RPBE//rev-vdW-DF2 run on reaction Mo((CH3)3CN)2(N(CH3)2)2(g) + 12 HCOOH(g) → Mo(s) + 24 CO(g) + 27 H2(g) + 2 N2(g) (remark: this method missed its lab check, putting depositions too far uphill) finished: electronic contribution to the reaction energy = 29.84 eV, reaction free energy ΔG(T = 200 °C, pi = 1 bar for each gas) = -2.86 eV, reaction free energy ΔG(T = 300 °C, pi = 1 bar for each gas) = -8.27 eV, reaction free energy ΔG(T = 400 °C, pi = 1 bar for each gas) = -13.71 eV
rev-vdW-DF2 run on reaction Rh(Me-amd)(CO)2(g) + 5/4 O2(g) → Rh(s) + 2 HCN(g) + 3 CO(g) + CH4(g) + 3/2 H2O(g), Me-amd: N,N'-dimethylacetamidinate (remark: this method missed its lab check, putting depositions too far uphill) finished: electronic contribution to the reaction energy = -0.54 eV, reaction free energy ΔG(T = 200 °C, pi = 1 bar for each gas) = -4.59 eV, reaction free energy ΔG(T = 300 °C, pi = 1 bar for each gas) = -5.35 eV, reaction free energy ΔG(T = 400 °C, pi = 1 bar for each gas) = -6.10 eV
optB88-vdW//rev-vdW-DF2 run on reaction Ir(MeCp)(chd)(g) + 3/16 chd(g) → Ir(s) + cyclo[C(CH2)CHCHCHCH](g) + C6H6(g) + 9/8 CH4(g), chd: 1,3-cyclohexadiene (remark: this method missed its lab check, putting depositions too far uphill) finished: electronic contribution to the reaction energy = -0.76 eV, reaction free energy ΔG(T = 200 °C, pi = 1 bar for each gas) = -2.35 eV, reaction free energy ΔG(T = 300 °C, pi = 1 bar for each gas) = -2.65 eV, reaction free energy ΔG(T = 400 °C, pi = 1 bar for each gas) = -2.95 eV
RPBE//rev-vdW-DF2 run on reaction Ru(acac)2(CO)2(g) + 19/2 O2(g) → Ru(s) + 6 CO2(g) + 6 CO(g) + 7 H2O(g), acac: acetylacetonate (remark: this method missed its lab check, putting depositions too far uphill) finished: electronic contribution to the reaction energy = -32.89 eV, reaction free energy ΔG(T = 200 °C, pi = 1 bar for each gas) = -39.14 eV, reaction free energy ΔG(T = 300 °C, pi = 1 bar for each gas) = -40.38 eV, reaction free energy ΔG(T = 400 °C, pi = 1 bar for each gas) = -41.61 eV
rev-vdW-DF2 run on the reaction Co(CO)3(NO)(g) + HCHO(g) → Co(s) + CO2(g) + 3 CO(g) + H2(g) + 1/2 N2(g) (remark: this method missed its lab check, putting depositions too far uphill) finished: electronic contribution to the reaction energy = 0.14 eV, reaction free energy ΔG(T = 200 °C, pi = 1 bar for each gas) = -2.28 eV, reaction free energy ΔG(T = 300 °C, pi = 1 bar for each gas) = -2.72 eV, reaction free energy ΔG(T = 400 °C, pi = 1 bar for each gas) = -3.16 eV
r2SCAN+rVV10//rev-vdW-DF2 run on reaction 3/4 Ni2Si(s) + SiH3Cl(g) → 3/2 NiSi(s) + 1/4 SiCl4(g) + 3/2 H2(g) (remark: not checked against measurements) finished: electronic contribution to the reaction energy = -0.42 eV, reaction free energy ΔG(T = 200 °C, pi = 1 bar for each gas) = -0.73 eV, reaction free energy ΔG(T = 300 °C, pi = 1 bar for each gas) = -0.79 eV, reaction free energy ΔG(T = 400 °C, pi = 1 bar for each gas) = -0.85 eV